DFT results

Formula  Space group  Functional  Imaginary part of the interband dielectric function at 3 eV  Imaginary part of the interband dielectric function at 5 eV
monoclinic ordered ScTa0.5Nb0.5C2  P2/m  r2SCAN  9.6  10